DFT results

DFT (PBEsol) run on otherwise H-passivated (110) surface of Si, band of the Si-Cl stretch of Cl bonded to Si (mixed with the motion of the slab's own bonds; one mode per cell) at the reacting site after the step SiHCl3(g) → SiHCl2* + Cl* (at two bonded surface atoms (bare Si and bare Si)), 1.3 nm² cell (remark: not checked against measurements; the product may have lower forms; rough, from few k-points) finished: integrated IR absorption intensity per cell, summed over both in-plane polarisations = 80 km/mol
rev-vdW-DF2 run on NH₂-terminated α-cristobalite SiO₂(101) (4.9 NH₂/nm²), band of the Si-N stretch of NH bonded to Hf and Si (mixed with the motion of the slab's own bonds; one mode per cell) at the reacting site after the step N-H* + HfCl4 → N-HfCl3* + HCl, 1.6 nm² cell (remark: not checked against measurements; one of several forms of this termination; the product may have lower forms) finished: IR band intensity per simulation cell (electric field along the surface normal) = 130 km/mol